When the etch step (*O)3SiCl + HCl(g) → (*O)2SiCl2 + *OH (HCl breaking the Si-O back bond) on low-cristobalite SiO2(101) surface with 4.9 Cl per 100 Å² (cell area 1.63 nm²) is calculated with HSE06-D3(BJ)//r2SCAN+rVV10 (remark: r2SCAN+rVV10 missed its lab check on barriers), the activation barrier (from the adsorbed state) is 1.65 eV, the transition-state energy (relative to the separated reactants) is 1.46 eV, the reverse barrier is 0.64 eV and the overall barrier (largest rise from any state to a later one) is 1.65 eV.